First-principles data

| formula | symmetry | functional | result | measured |
|---|---|---|---|---|
| Zr2VTiSi4 | Pm | r2SCAN meta-GGA | theoretical density 5.153 g/cc; avg. NN distance rNN 2.519 angstrom; unit cell dimension a 5.126 angstrom; b 3.699 angstrom; unit-cell edge length c 6.694 angstrom; conventional unit cell angle β 92.09 degrees | - |
| orthorhombic NbCr3 | Immm | r2SCAN meta-GGA | theoretical density 7.917 g/cc; avg. NN distance rNN 2.527 angstrom; unit cell dimension a 2.966 angstrom; b 4.216 angstrom; unit-cell edge length c 8.349 angstrom; mean distance between the niobium site and the 8 closest atoms 2.594 angstrom | - |
| SnHgSe2 | P63mc | r2SCAN+rVV10 | theoretical density 6.792 g/cc; avg. NN distance rNN 2.705 angstrom; unit cell dimension a 4.151 angstrom; unit-cell edge length c 15.64 angstrom; mean distance between the mercury site and the 4 closest atoms 2.665 angstrom | - |
| B4AlN2As3 | R3m | r2SCAN meta-GGA | theoretical density 4.598 g/cc; avg. NN distance rNN 1.807 angstrom; unit cell dimension a 3.216 angstrom; unit-cell edge length c 39.07 angstrom; mean radius of the first coordination shell around the boron site 1.920 angstrom | - |
| monoclinic SrCdC2N4 | P2/m | r2SCAN meta-GGA | theoretical density 3.856 g/cc; avg. NN distance rNN 1.540 angstrom; average bond length from Cd to its 6 closest atoms 2.425 angstrom; average bond length from Sr to its 6 closest atoms 2.580 angstrom | - |
| tetragonal CuGaSnTe4 | I-4 | HSE06 hybrid DFT | theoretical density 5.710 g/cc; avg. NN distance rNN 2.644 angstrom; unit cell dimension a 6.067 angstrom; unit-cell edge length c 12.05 angstrom; mean distance between the gallium site and the 4 closest atoms 2.642 angstrom | - |
| Nb3VPt6Zn2 | I4mm | r2SCAN meta-GGA | theoretical density 14.90 g/cc; avg. NN distance rNN 2.734 angstrom; unit cell dimension a 3.962 angstrom; unit-cell edge length c 23.17 angstrom; average bond length from V to its 12 closest atoms 2.784 angstrom; average bond length from Nb to its 12 closest atoms 2.811 angstrom | - |
| orthorhombic Cd3S2Te | Imm2 | r2SCAN meta-GGA | theoretical density 5.167 g/cc; avg. NN distance rNN 2.593 angstrom; unit cell dimension a 4.321 angstrom; b 12.97 angstrom; unit-cell edge length c 6.068 angstrom; mean distance between the cadmium site and the 4 closest atoms 2.646 angstrom | - |
| rhombohedral GaIn6N2As5 | R3m | r2SCAN meta-GGA | theoretical density 5.812 g/cc; avg. NN distance rNN 2.388 angstrom; unit cell dimension a 4.048 angstrom; unit-cell edge length c 70.15 angstrom; mean distance between the nitrogen site and the 4 closest atoms 2.310 angstrom | - |
| RuPtGa2 | P4/mmm | r2SCAN meta-GGA | theoretical density 12.88 g/cc; avg. NN distance rNN 2.635 angstrom; unit cell dimension a 4.202 angstrom; unit-cell edge length c 3.180 angstrom; mean distance between the platinum site and the 8 closest atoms 2.635 angstrom | - |
| Ta4WMo | Amm2 | r2SCAN meta-GGA | theoretical density 16.18 g/cc; avg. NN distance rNN 2.737 angstrom; unit cell dimension a 4.640 angstrom; b 3.245 angstrom; unit-cell edge length c 13.68 angstrom; average bond length from W to its 8 closest atoms 2.790 angstrom | - |
| monoclinic GaBiTeSe | Cm | r2SCAN meta-GGA | theoretical density 6.934 g/cc; avg. NN distance rNN 2.907 angstrom; unit cell dimension a 7.469 angstrom; b 13.07 angstrom; unit-cell edge length c 7.557 angstrom; conventional unit cell angle β 109.1 degrees | - |
| tetragonal TaMoSi2As2 | P4mm | r2SCAN meta-GGA | theoretical density 8.514 g/cc; avg. NN distance rNN 2.587 angstrom; unit cell dimension a 3.488 angstrom; unit-cell edge length c 7.740 angstrom; mean distance between the molybdenum site and the 9 closest atoms 2.649 angstrom | - |
| K2AlTlI6 | R3 | r2SCAN meta-GGA | theoretical density 4.123 g/cc; avg. NN distance rNN 2.997 angstrom; unit cell dimension a 8.470 angstrom; unit-cell edge length c 20.83 angstrom; mean distance between the aluminum site and the 6 closest atoms 2.790 angstrom | - |
| trigonal Rb2KAlF6 | P-3m1 | HSE06 hybrid DFT | theoretical density 2.734 g/cc; avg. NN distance rNN 2.097 angstrom; unit cell dimension a 6.151 angstrom; unit-cell edge length c 6.506 angstrom; mean distance between the potassium site and the 6 closest atoms 2.640 angstrom | Rb2KAlF6 (elpasolite, Fm-3m): density 3.554 g/cm³ (single crystal, 293 K, X-ray density, single-crystal X-ray diffraction) |
| hexagonal BaCaTe2 | P6_3/mmc | r2SCAN meta-GGA | theoretical density 4.747 g/cc; avg. NN distance rNN 3.299 angstrom; unit cell dimension a 4.687 angstrom; unit-cell edge length c 15.91 angstrom; mean distance between the tellurium site and the 6 closest atoms 3.363 angstrom | - |